Simulation summary

freestanding (001)-oriented monoclinic ZrO2 (P21/c) thin film with a thickness of 6 cation layers, 27 Å² surface cell, 2 O swapped for NH on each of the top and bottom faces
functional: r2SCAN+rVV10
remark: not checked against measurements
mean bond length of O bound to 3 cations (at the surface): 2.09 Å
mean Bader charge of O bound to 3 cations (at the surface): -1.31 e

t-Hf0.5Zr0.5O2 (101) slab in vacuum (P42/nmc, 5 cation layers), indexed on a 3.6 × 3.6 × 5.2 Å cell, Hf and Zr in alternate planes, in-plane lattice relaxed, with areas as cut, bare
functional: r2SCAN+rVV10
remark: not checked against measurements
mean bond length of O bound to 3 cations (at the face with the higher vacuum level): 2.18 Å
mean Bader charge of O bound to 3 cations (at the face with the higher vacuum level): -1.34 e
mean bond length of O bound to 4 cations (at the face with the higher vacuum level): 2.19 Å
mean Bader charge of O bound to 4 cations (at the face with the higher vacuum level): -1.34 e

t-HfO2 (112) slab in vacuum (P42/nmc, 8 cation layers), hkl relative to a 3.6 Å × 3.6 Å × 5.2 Å cell, unpassivated
functional: r2SCAN+rVV10
remark: not checked against measurements; it may have no barrier to the lower form; only metastable
mean bond length of O bound to 3 cations (at the face with the lower vacuum level): 2.16 Å
mean Bader charge of O bound to 3 cations (at the face with the lower vacuum level): -1.31 e